First-principles data

1. wurtzite AlP [P63mc]: LDA mean atomic volume 20.2 A^3/atom